Computed values

Q: What does optB88-vdW give for tetragonal lead titanium oxide (space group P4mm, #99)?
A: The theoretical electronic band gap is 1.8 eV.

Task: estimate the DFT-PBEsol result for cubic caesium lead bromide (+2% uniaxial strain along [110]).
Answer: theoretical electronic band gap 1.4 eV